First-principles data

At the DFT-r2SCAN level, magnesium incorporated on the silicon sublattice next to interstitial oxygen in 4H-SiC (4H polytype, -2 charge state, Si site with 4 C neighbors at 1.88–1.89 Å and C site with 4 Si neighbors at 1.88–1.90 Å) (remark: such values missed their lab check) shows a Si 2p binding energy shift relative to defect-free bulk in the initial-state approximation (single atom 3.6 Å from the defect centre) of -0.99 eV, a C 1s binding energy shift relative to defect-free bulk in the initial-state approximation (single atom 3.9 Å from the defect centre) of -0.39 eV and a Si 2p binding energy shift relative to defect-free bulk in the initial-state approximation (single atom 3.9 Å from the defect centre) of -0.98 eV.